## Ni₂Si (Pnma, orthorhombic), interstitial vanadium diffusion, axes b < a < c
r²SCAN results
QTAIM charge of V in the ground-state configuration: 1.10 e
magnetic moment of the vanadium atom in the minimum-energy configuration: 1.50 Bohr magnetons
relaxation volume Ω_rel of the lowest-energy state: 22.5 Å³
minimum V-Si distance in the ground state: 2.46 angstrom
minimum V-Ni distance in the ground state: 2.59 angstrom

## orthorhombic Ta₂Bi₂SrO₉ (Cmc2₁, orthorhombic), manganese incorporated on the strontium sublattice (Mn(Sr))
r²SCAN results
local magnetic moment on the Mn atom in charge state +3, within its PAW sphere: 2.48 Bohr magnetons
local magnetic moment on the Mn atom in charge state +2, within its PAW sphere: 2.89 Bohr magnetons
local magnetic moment on the Mn atom in charge state +1, within its PAW sphere: 3.70 Bohr magnetons
local magnetic moment on the Mn atom in charge state 0, within its PAW sphere: 4.55 Bohr magnetons

## a-InGaZnO (In:Ga:Zn = 2:3:1), O atom (bonded to 3 In and 1 Ga; 3.87 Å from the defect) at interstitial H (charge +1; as a hydroxyl; nearest metals Ga at 2.5 Å, In at 2.6 Å, In at 2.6 Å, In at 2.8 Å and Zn at 3.2 Å)
HSE06 on r2SCAN geometries results
remark: such values missed their lab check; a learned potential made the glass; includes a lasting rearrangement of the glass
nuclear quadrupole coupling constant C_Q of ¹⁷O: -0.94 MHz

## elementary step CH₃OH* → CH₃* + OH* on Ru(0001) at an Cl precoverage of 5.9 nm⁻², 1.02 nm² cell
optB88-vdW//rev-vdW-DF2 results
remark: the same calculation in rev-vdW-DF2 missed its lab check on clean surfaces' barriers
activation energy from the adsorbed reactant: 2.01 eV
reverse activation energy relative to the separately adsorbed products: 2.06 eV
apparent activation energy relative to the gas-phase reactant: 1.00 eV
ΔETS relative to the clean surface (gas-phase reference for both): 0.12 eV

## protonolysis channel of the gas-phase NbBr₅ + (CH₃)₃CNH₂ reaction leading to Nb((CH₃)₃CNH)Br₄ + HBr
ωB97M-V//ωB97X-D3(BJ) results
remark: this method missed its lab check on activation energies
activation enthalpy at 298 K relative to the separated reactants on the singlet surface: 32.7 kJ mol⁻¹

## first intermediate in the aqueous cleavage of the Ge-Ge bond of GeH2(OH)-GeH3 (a cluster model of germanium) by F⁻ with NH4⁺, 3 further explicit waters, etchant at 1 mol/L, its parts already together, associative path; at this point: adduct
B3LYP-D4/C-PCM results
Ge-Ge bond distance (bond to the leaving group): 2.431 angstrom
new Ge–F bond length: 2.379 angstrom
angle between the newly bound group and the leaving group at the reaction center: 81 deg

## 4H-SiC, chlorine–phosphorus complex (Cl(C)–P(Si)), 4H polytype, charge +1, spin 1/2, on the hexagonal site of C and the hexagonal site of Si, about Cs symmetry, nucleus: C with 4 Si at 1.88 to 1.90 Å, 4.4 Å from the atom with the most spin
r2SCAN on HSE06 geometries results
remark: in a test radical the isotropic part was over 25% off the all-electron value
carbon-13 contact hyperfine coupling: 23.6 MHz
¹³C anisotropic hyperfine parameter b (A∥ = a + 2b): 1.44 MHz

## F diffusion along the Σ7 (321)[-111] symmetric tilt grain boundary in bcc W
RPBE results
remark: the same calculation in r2SCAN missed its lab check
Q ∥ [1̄11] (incl. any defect formation): 0.37 eV
Q ∥ [14̄5] (incl. any defect formation): 3.08 eV
activation energy difference relative to bulk diffusion, along the easiest direction: -0.77 eV
Ea,gb(min) − Ea,bulk + ΔE_seg: -3.66 eV

## (101̄0) surface of AlN with one NH₂ group bound to each outermost aluminum atom and one hydrogen atom to each outermost nitrogen atom, O atom (in C3H10AlN2O; bonded to C and Al; accepting 2 H bonds from N) of the adsorbed product of the step N-AlMe(OiPr)* + N2H4 → N-Al(OiPr)(NHNH2)* + CH4 (earlier: AlMe2(OiPr) monomer binds at N-H and loses Me as CH4), coverage 1.08 per nm²
r2SCAN ΔSCF on r2SCAN+rVV10 geometries results
remark: its lab check passed, but had no case like this; the product may have lower forms
O 1s core-level binding energy (CLBE, from the surface's pre-adsorption vacuum level, aligned to one measured peak): 535.18 eV

## MoSi₂ (I4/mmm, tetragonal), boron–vacancy complex (Bᵢ–V(Mo)), in a hole beside the vacant site
r²SCAN results
remark: not checked against measurements
formation energy relative to that of off-center B on Mo's site: -0.69 eV
ΔEf relative to the most stable B site (Mo-rich limit set by E_f = 0 for a native defect): 7.34 eV
ΔEf relative to the most stable B site (Si-rich limit set by E_f = 0 for a native defect): 0.00 eV
formation energy relative to the most stable B site, at the midpoint of the chemical potential range: 2.92 eV

## Ti_Al at the CSL interface between NiAl(110) and bcc Ta(110), one solute atom per 0.70 nm², matched at 2:3 surface cells, rotated by 0°, Ta strained by 0.1% and 0.1%
GGA-PBEsol results
remark: the same calculation in r2SCAN missed its lab check; an idealized interface, with no sites tried inside the Ta; the conductor would break within itself first
Rice-Wang change in work of separation per solute atom, solute on the NiAl fracture surface (negative if embrittling): -0.08 eV

## surface step Nb(CH₃)₃Cl₂* + H* → Nb(CH₃)₃Cl* + HCl* on the Si-terminated NbSi₂(101̄2) surface carrying 9.8 preadsorbed H per nm², 1.53 nm² cell
RPBE//rev-vdW-DF2 results
remark: the layer rearranges into a higher form than its reference, and a lower one may exist; the barrier may be too low, as DFT didn't follow the whole path; DFT didn't follow the whole path
activation energy relative to the separately adsorbed reactants: 1.46 eV